{"compound": "cubic BeSe", "space_group": "F-43m", "system": "extrinsic-type stacking fault on the (111) plane, image separation of 48 Å", "method": "HSE06 on r2SCAN geometries", "remark": "a shift away from the gap comes only from the repetition", "calculated band gap reduction [eV]": -0.027, "valence-band offset relative to the perfect crystal (positive when the edge is higher) [eV]": 0.016, "conduction band offset relative to the perfect crystal (positive upward) [eV]": 0.043}
{"compound": "slab model of the monoclinic HfO2 (-111) surface (P21/c, free-standing, 5 cation layers)", "system": "44 Å² surface cell, 5 H2O added to each of the top and bottom faces", "method": "r2SCAN on r2SCAN+rVV10 geometries", "remark": "the same calculation in r2SCAN+rVV10 missed its lab check", "specific surface energy (mean of both faces, relative to the crystal and free H2O at 0 K) [J m-2]": -0.7, "ΔE_ads per H2O vs. the bare slab (exothermic if negative) [eV]": -1.061}
{"compound": "the gas-phase dissociative electron attachment e⁻ + CoClBr2 → CoBr2 + Cl⁻", "method": "r2SCAN-D4//ωB97X-D3(BJ)", "remark": "not checked against measurements", "thermodynamic threshold energy at 0 K [eV]": -0.97}
{"compound": "one Sn atom on free-standing monolayer h-BN with a six-atom hole (one ring) whose 6 rim atoms each carry one H", "system": "at the transition state for passing through", "method": "r2SCAN+rVV10", "d_⊥ from the sheet mid-plane [Å]": 0.27, "Bader effective charge of Sn, positive for electron loss [e]": 0.47, "μ_Sn (Hirshfeld) [μB]": 0.00, "total magnetic moment [μB]": 0, "distance of closest approach between Sn and H atoms [Å]": 1.89, "distance of closest approach between Sn and B atoms [Å]": 2.29}
{"compound": "gas-phase dissociative electron attachment e⁻ + AlH(SMe) → AlH + SMe⁻", "method": "r2SCAN-D4//ωB97X-D3(BJ)", "remark": "not checked against measurements", "thermodynamic threshold energy at 0 K [eV]": 0.96}
{"compound": "amorphous InGaZnO4 of low density (5.24 g/cm³)", "system": "O atom (bonded to 2 In and 1 Ga; 3.23 Å from the defect) at an O vacancy (charge 0; the missing O was bonded to 1 In and 2 Zn; nearest metals Zn at 1.6 Å, In at 1.8 Å, Zn at 2.1 Å, Zn at 3.8 Å and In at 4.0 Å)", "method": "LAK on r2SCAN geometries", "remark": "such values missed their lab check; a learned potential made the glass", "¹⁷O quadrupole coupling C_Q (eQV_zz/h) [MHz]": 4.25}
{"compound": "non-crystalline In–Ga–Zn oxide with [In]:[Ga]:[Zn] = 2:1:2", "system": "Ga atom (bonded to 4 O; 2.78 Å from the defect) at interstitial H (charge -1; as H on metal; nearest metals Zn at 1.6 Å, Zn at 1.7 Å, Ga at 2.8 Å, Zn at 3.3 Å and Ga at 3.3 Å)", "method": "r²SCAN", "remark": "not checked against measurements; a learned potential made the glass; usually not the lowest form at this charge; without the cell's charged background, about 0.2 eV higher per unit of positive charge; with the core hole its sign may differ", "initial-state gallium 1s core-electron binding energy minus its mean value in the film without defects [eV]": 0.20, "Ga 1s binding energy shift in the initial-state approximation, relative to the same atom without the defect [eV]": 0.14}
{"compound": "non-crystalline In–Ga–Zn oxide with [In]:[Ga]:[Zn] = 2:1:1", "system": "Ga atom (bonded to 4 O; 2.51 Å from the defect) at interstitial H (charge +1; as a hydroxyl; nearest metals Ga at 2.5 Å, In at 2.6 Å, In at 2.6 Å, Zn at 2.8 Å and In at 2.9 Å)", "method": "r²SCAN", "remark": "not checked against measurements; a learned potential made the glass; without the cell's charged background, about 0.2 eV higher per unit of positive charge; with the core hole its sign may differ", "initial-state gallium 1s core-electron binding energy minus its mean value in the film without defects [eV]": 0.34, "Ga 1s binding energy shift in the initial-state approximation, relative to the same atom without the defect [eV]": 0.28}
{"compound": "uncovered Ir(111) surface", "system": "etch step O2(g) → O (on 1 Ir) + O (on 3 Ir) (O2 breaking its O-O bond), surface area of 1.02 nm² per cell", "method": "rev-vdW-DF2//r2SCAN+rVV10", "remark": "not checked against measurements", "energy barrier from the adsorbed state [eV]": 0.10, "E_TS − E_separated reactants [eV]": -1.33}
{"compound": "C segregant at the Ta-terminated Rh(111)/WC-type TaN(0001) coincidence interface", "system": "area per solute 1.00 nm², supercell with 16:13 surface cells, rotation angle 13.9°, in-plane strains in TaN of 1.5% and 1.5%", "method": "r²SCAN", "remark": "this method missed its lab check; an idealized interface, with no sites tried inside the TaN; the host has moments that may be an artifact; the conductor would break within itself first", "solute-induced change in the work of separation per solute atom in the Rice-Wang model, solute on the Rh side after fracture (negative = embrittling) [eV]": 0.00, "Δ(2γ_int), solute on the Rh fracture surface [J m-2]": 0.00}
{"compound": "bare TiN(100)", "system": "reaction Ru(dmbd)(CO)3 → Ru(dmbd)(CO)2* + CO* (Ru(dmbd)(CO)3 = tricarbonyl(2,3-dimethylbutadiene)ruthenium), 1.16 nm² cell", "method": "optB88-vdW//r2SCAN+rVV10", "remark": "r2SCAN+rVV10 missed its lab check on barriers", "reaction barrier from the adsorbed state [eV]": 0.68, "energy of the transition state with respect to the separated reactants [eV]": -0.84}
{"compound": "one Ge atom filling a single Co vacancy 4.3 Å beneath the Co/Si-terminated (100) facet of CoSi", "method": "RPBE on rescaled rev-vdW-DF2 geometries", "remark": "the same calculation in rev-vdW-DF2 missed its lab check on pure metals; the clean slab may be magnetic", "incorporation energy of Ge in place of Co with respect to crystalline Ge and ferromagnetic crystalline Co [eV]": 3.47}
{"compound": "H⁺ fragment ion production via e⁻ + RuH(PF3) → Ru(PF3) + H⁺ + 2e⁻ in the gas phase", "method": "CCSD(T)//ωB97X-D3(BJ)", "remark": "not checked against measurements", "thermodynamic threshold energy at 0 K [eV]": 16.52}
{"compound": "6-atom tungsten cluster supported on monolayer PtSe2 in the 1T phase", "system": "minimum-energy configuration found, non-reacted with the surface", "method": "r2SCAN+rVV10", "remark": "this method missed its lab check; a larger cell may hold a lower, longer shape; includes a reaction with the surface; rests on an intact structure that is metastable against reacting with the surface", "binding energy per atom relative to isolated adatoms (positive = bound) [eV]": -1.30, "E_(N−1) + E_1 − E_N (adsorbed clusters and isolated adatom) [eV]": 0.23}
{"compound": "gaseous CHF=CF", "system": "name: 1,2-difluorovinyl radical", "method": "PBE0-D3(BJ)//ωB97X-D3(BJ)", "remark": "this method's mean absolute error is over its lab check's limit", "adiabatic EA [eV]": 1.80}
{"compound": "gas-phase dissociative ionization e⁻ + BCl2(NMe2) → BCl2 + NMe2⁺ + 2 e⁻", "method": "PBE0-D3(BJ)//ωB97X-D3(BJ)", "remark": "not checked against measurements; a ground state's spin is unsure; the ion is taken intact, though it has a lower isomer", "thermodynamic threshold energy at 0 K [eV]": 13.87}